DFT results

crystal	space group	case	functional	remark	result
Ti substituting for Si at the Σ3 (112)[1-10] symmetric tilt boundary in fluorite CoSi2	-	most stable site, one solute atom per 1.04 nm²	r2SCAN	-	shortest Ti-Co distance from the solute 2.34 angstrom; shortest Ti-Si distance from the solute 2.48 angstrom; Ti solute charge from Bader analysis 1.41 e; volume of the Voronoi polyhedron around the Ti solute 13.9 Å³
4H-SiC	-	Ti_Si–F_i, 4H polytype, charge 0, spin 1/2, on the quasi-cubic site of Si, about Cs symmetry, nucleus: Si with 4 C at 1.83 to 1.91 Å, 3.23 Å from the atom with the most spin, mean of 2 alike	HSE06	this charge is never the stable one; the isotropic part lacks core polarization	²⁹Si isotropic hyperfine coupling constant -17.4 MHz; b(²⁹Si) (A∥ = a + 2b) -1.05 MHz
amorphous Ga2O3	-	O atom (bonded to 3 Ga; 2.23 Å from the defect) at an O vacancy with one H 2.3 Å away (charge -1; as H on metal; the missing O was bonded to 3 Ga; the metals nearest to the vacant site are Ga at 1.0 Å, Ga at 1.7 Å, Ga at 3.0 Å, Ga at 3.5 Å and Ga at 3.6 Å)	r2SCAN	not checked against measurements; a learned potential made the glass; metals trap two of the electrons; includes a lasting rearrangement of the glass; without the cell's charged background, about 0.2 eV higher per unit of positive charge; with the core hole its sign may differ	initial-state O 1s core-level shift (CLS) from the mean O binding energy in the defect-free film -1.02 eV; initial-state chemical shift of the O 1s XPS binding energy from the same atom's defect-free value -0.94 eV
boron on Si sites in the B20 CoSi(001) / N-terminated TiN(111) coincidence interface	-	one solute atom per 1.15 nm², matched at 6:15 surface cells, rotated by 0°, TiN strained by 1.5% and -2.4%	RPBE	the same calculation in r2SCAN missed its lab check; an idealized interface, with no sites tried inside the TiN; the host has moments that may be an artifact; the interface was relaxed in a higher electronic state	Δ(2γ_int) per solute atom in the Rice-Wang model, solute on the TiN fracture surface (negative = embrittling) -0.22 eV
aqueous SiF3-OSiH3 + HF2⁻ reaction (Si–O cleavage, SiO2 cluster model)	-	2 further explicit waters, etchant at 1 mol/L, associative path	ωB97M-V/SMD//B3LYP-D4	this method missed its lab check; the change with temperature is unreliable; rough, as its top isn't a saddle	activation free energy at 80 °C (largest rise from the reactants or any earlier minimum) 35.3 kJ mol⁻¹; base-10 logarithm of the per-bond Eyring rate in s⁻¹ at 80 °C and an etchant concentration of 1 mol L⁻¹ 7.6
α-cristobalite SiO2(101) with a single-silanol density of 4.9 nm⁻²	-	band of the O-H stretch of weakly hydrogen-bonded OH bonded to Mg and Si (one mode per cell) at the reacting site after the step Mg-O-H* + Hf(NMe2)4 → Mg-O-Hf(NMe2)3* + HNMe2 (earlier: MgCp2 binds at O-H and loses Cp as CpH, then H2O replaces the grafted group's Cp with OH, releasing CpH), 1.6 nm² cell	rev-vdW-DF2	such values missed their lab check in r2SCAN+rVV10; the product may have lower forms	ω_harm 3471 cm^-1
missing oxygen atom in amorphous In-Ga-Zn oxide with In, Ga and Zn in the atomic ratio 2:3:1	-	mean over sites	HISS + transition-state theory with r²SCAN prefactors	a learned potential made the glass; not checked against measurements; leaves out hops that are too fast for the theory, which lowers the mean	log10 rate constant (s⁻¹) at 400 °C for the lowest-barrier vacancy migration step, q = +2 7.6
clean Ru(0001)	-	band of the C-C stretch of CH3 bonded to C (the 3rd highest in wavenumber of 4 such; one mode per cell) at the reacting site after the step SiH3(NiPr2) → SiH3* + NiPr2*, 1.0 nm² cell	PBEsol	the product may have lower forms	bond length averaged over the stretching bonds 1.524 angstrom
zinc-blende GaP	F-43m	vacancy of P, charge -3, atom: Ga with 3 P at 2.42 to 2.57 Å and 2 Ga at 2.84 Å, 1.8 Å from the defect	PBEsol ΔSCF on r²SCAN geometries	such values missed their lab check, which had only other elements; metastable, as the same atoms form a lower defect; one k-point can split like atoms by about 0.3 eV	Ga 2p core-level shift (CLS) referenced to the ideal bulk crystal -1.56 eV
F-terminated α-Al2O3(0001) (10.2 F/nm²)	-	reaction Al(Me2amd)2* + F* + H(Me2amd)(g) → Al(Me2amd)3* + HF(g) (Me2amd = N,N'-dimethylacetamidinate) at a top Al atom (originally bonded to 3 F and 3 O), in a rebuilt form of the surface, 1.37 nm² cell	ωB97M-V//r²SCAN+rVV10	not checked against measurements; a state may be metastable; the surface has many rebuilt forms, and lower ones may exist	ΔE_uptake of the ligand 1.12 eV
F/NH-terminated a-Si3N4 (4.3 F/nm², 4.3 NH/nm²)	-	etch step (*N)3SiF + H(g) → (*N)2SiF• + *NH (H• breaking the Si-N back bond, from the N side), at a site with one Si that starts bonded to F at 1.58, N at 1.73, N at 1.77 and N at 1.80 Å, whose 1.73 Å bond breaks, 1.16 nm² cell	r²SCAN+rVV10	one patch of a glass that a learned potential made; one site of one small amorphous model; the surface is metastable, as it has a lower form	position of the slab's highest filled level prior to reaction, with the vacuum level set to zero -6.24 eV; E_LUMO − E_vac of the slab before reaction -2.20 eV
hafnon (HfSiO4)	-	Si_Hf–Y_Hf, charge 0, spin 1/2, about Cs symmetry, nucleus: Hf with 8 O at 2.11 to 2.29 Å, 4.64 Å from the atom with the most spin	HSE06	a lower, rearranged state exists; the isotropic part lacks core polarization	¹⁷⁷Hf HFC principal value Aii (lowest in magnitude) -1.20 MHz; ¹⁷⁷Hf principal hyperfine coupling constant (middle by magnitude) -1.23 MHz; principal component of A(¹⁷⁷Hf) with the largest absolute value -1.35 MHz
W diffusion along the Σ11 (332)[1-10] symmetric tilt grain boundary in bcc Mo	-	-	RPBE	the same calculation in r2SCAN missed its lab check	W_Mo–V_Mo pair migration barrier along [1-10] 1.47 eV; W_Mo–V_Mo pair migration barrier along [11-3] 1.11 eV; migration energy of the W interstitial or interstitialcy along [1-10] 1.05 eV; migration energy of the W interstitial or interstitialcy along [11-3] 0.83 eV
GaN(0001) with 0.75 ML Cl (relative to top-layer Ga)	-	ligand transfer Cl* + Hacac → acac* + HCl, which hands acac to a top Ga atom (originally bonded to 3 N and 2 Cl), 1.05 nm² cell	RPBE//r²SCAN+rVV10	not checked against measurements; other bonds change too; the polar slab has an unscreened field	reaction energy from the separated reactants to the separated products 1.49 eV; reaction energy before product desorption, relative to the separated reactants 2.60 eV
amorphous Ga-Zn oxide (Ga:Zn = 5:1)	-	Ga atom (bonded to 6 O at 1.87 to 2.19 Å), defect-free, quenched sample 8	HSE06 on r²SCAN geometries	such values missed their lab check; a learned potential made the glass	⁷¹Ga quadrupole coupling constant (C_Q) -18.3 MHz
reaction [Ge(OH)4] + C7H6O3 ⇌ [Ge(C7H5O3)(OH)3(H2O)] in aqueous solution	-	ligand, in any protonation state: salicylate	ωB97M-V/SMD//B3LYP-D4 with 12 explicit outer waters	not checked against measurements, and ωB97M-V/SMD's mean absolute error on binding constants is 2.5 log units	base-10 logarithm of the equilibrium constant at 25 °C -1.6; standard Gibbs free energy change for the reaction at 25 °C 8.9 kJ mol⁻¹
Si3H8* dissociating to SiH3SiHSiH3* + H* on Co/Si-terminated CoSi(100) at 3.2 Me-amd/nm²	-	1.56 nm² cell, Me-amd: N,N'-dimethylacetamidinate	rev-vdW-DF2	this method missed its lab check on clean surfaces' barriers; the layer has a lower arrangement that the search missed; the barrier may be far too high, as the path may not begin at the reactant's lowest pose	transition-state energy referenced to the vapour-phase reactant 0.33 eV
amorphous InGaZnO4 with 6.9 OH per nm²	-	band of the bend of OH bonded to Ga and In (the higher in wavenumber of 2 such; one mode per cell) at the reacting site after the step O-MoO2Cl* + H2O → O-MoO2(OH)* + HCl (earlier: MoO2Cl2 binds at O-H and loses Cl as HCl), 1.2 nm² cell	r²SCAN+rVV10	such values missed their lab check in r2SCAN+rVV10; one small patch, and a learned potential made the glass; the product may have lower forms	ω_harm 1067 cm^-1; harmonic frequency ω of the deuterated analog (D for H) 784 cm^-1
zinc-blende ZnS	-	Fe_i	r²SCAN with HSE06 band edges	a lower state may be missing; a further charge may be stable; a charge may not be stable	most positive thermodynamically stable charge state 3 e
amorphous WO3	-	reaction W-O + H2O → W-OH + H-O of one molecule with one W-O bond, at one 1.69 Å bond picked as typical, with the attacked W bonded to 5 O, and the leaving O to 1 W	PBE0-D3(BJ) on r²SCAN+rVV10 geometries	a learned potential made the glass; its cells are open ones, with large voids; the attacked bond doesn't fully break	calculated HOMO–LUMO gap of the transition-state cell at Γ 4.21 eV; calculated supercell band gap at Γ in the product state 4.54 eV
bixbyite Y2O3	-	Ge_Y–Ge_Y, charge -1, spin 1/2, on the Y site with 6 O at a mean 2.28 Å and the Y site with 6 O at a mean 2.28 Å, about C1 symmetry	PBEsol on HSE06 geometries	this charge is never the stable one	sum of Ge atomic spin populations 0.45 electrons; sum of O atomic spin populations 0.51 electrons; sum of Y atomic spin populations 0.04 electrons
reactant complex of the gas-phase protolysis Rh(C2H4)2Cp + CH3C(O)OH → Rh(CH3C(O)O)(C2H4)2 + CpH	-	singlet	PW6B95-D3(BJ)//ωB97X-D3(BJ)	not checked against measurements	enthalpy relative to the separated reactants at 298 K -33.5 kJ mol⁻¹
NF3 on mono-F-terminated Si(100)-(2×1), both dimer atoms carrying one F each	-	coverage 0.85 per nm², intact	rev-vdW-DF2//r²SCAN+rVV10	not checked against measurements; at best metastable, as a reacted form is lower in r2SCAN+rVV10	binding energy to the surface (negative if bound) -0.16 eV
2H-MoS2	-	C_S–C_S, 2H polytype, at the measured lattice, charge -2, D3h symmetry, local vibrational mode: the highest of 4, shared by the defect's C and C	r2SCAN	-	fraction of the mode's kinetic energy on one of the two C atoms of the defect 0.47; mode kinetic energy fraction on the second of the defect's two C atoms 0.47; fractional contribution to the mode kinetic energy from a Mo neighbour 2.02 Å away from the C of the defect 0.03; tilt of the oscillation direction away from the c-axis for one of the two C atoms of the defect complex 6 °
diamond (C)	-	Al_i	DD-RSH-CAM	a lower state may be missing; this method missed its lab check	donor ionization energy (+/0) 3.44 eV
SiO2/Si(001) under 1.5% biaxial compressive strain	-	Si atom (bonded to 4 O at 1.61 to 1.62 Å; bonded to the added O; 3.4 Å into the amorphous SiO2 from the interface) at interstitial O (charge -1; spin moment 1 μB; 4.1 Å into the amorphous SiO2 from the interface) in a stack	HSE06 ΔSCF	atoms' shifts narrowly missed their lab check; one small model of the interface; the mean of any spin-split line; includes a wider rearrangement of the stack; atoms move off their sites; a lower structure may be missing; the frozen core made Si's shifts 12% too large in test molecules; not converged with the cell's size	ΔEB(Si 2p) relative to the same atom in the defect-free system -0.42 eV
single Au adatom at an A step (with a square microfacet) of Ir(111)	-	-	RPBE	the same calculation in r2SCAN+rVV10 missed its lab check on barriers	Ea for hopping on the upper terrace 0.140 eV; energy barrier for hops parallel to the step, at its lower edge 0.423 eV; descent saddle-point energy for the hop mechanism, relative to the upper-edge adsorption site 0.024 eV; saddle-point energy for hopping down the step relative to the terrace-diffusion saddle point -0.257 eV
aqueous cleavage of the Si-O bond of Si(OH)-O at a corner of the cube Si8O12, whose other corners bear H (a cluster model of SiO2) by HF	-	3 further explicit waters, etchant at 1 mol/L, associative path	ωB97M-V/SMD//B3LYP-D4	this method missed its lab check	gas-phase electronic contribution to ΔG‡ at 25 °C 25.1 kJ mol⁻¹; implicit solvation contribution to the free energy barrier at 25 °C -20.0 kJ mol⁻¹; thermal enthalpy component of the free energy barrier at 25 °C -0.8 kJ mol⁻¹
MeCpH adsorbed on Si-terminated HfSi(210) (axes b < c < a)	-	MeCpH: 1-methylcyclopentadiene	optB88-vdW//rev-vdW-DF2	the same calculation in rev-vdW-DF2 missed its lab check	ΔE_ads (negative for stable adsorption) -1.22 eV; formation energy relative to CH4(g) and H2(g) 5.23 eV
rutile GeO2	#136	Al_Ge–N_O, charge +4, C1 symmetry, atom: the defect's Al, with 4 O as neighbours	r2SCAN	the defect has a further local mode, which wasn't calculated; further local modes may be missing	single-atom spring constant k_max along the stiffest direction with all other atoms clamped 42.9 eV/Å²; middle eigenvalue of the on-site force-constant matrix with all other atoms held fixed 31.1 eV/Å²; self-force constant along the softest principal axis with the rest of the lattice frozen 15.2 eV/Å²
the aqueous oxidation of the Si-Si bond of Si(SiH3)(OH)2-SiH3 (a cluster model of silicon) by HOCl	-	3 further explicit waters, etchant at 1 mol/L, one-step oxidation	r²SCAN-D4/SMD//B3LYP-D4	this method missed its lab check; only the oxidant's O transfer was searched, and its Cl transfer may be much faster	activation free energy at 25 °C (largest rise from the reactants or any earlier minimum) 54.1 kJ mol⁻¹; base-10 logarithm of the per-bond Eyring rate in s⁻¹ at 25 °C and an etchant concentration of 1 mol L⁻¹ 3.3
c-BAs	-	As_B–H_i, charge -1, atom: B with 4 As at 2.05 to 2.07 Å, 5.4 Å from the defect	HSE06 ΔSCF on r²SCAN geometries	such values missed their lab check, which had only other elements; one k-point can split like atoms by about 0.3 eV	B 1s core-level shift (CLS) referenced to the ideal bulk crystal -0.40 eV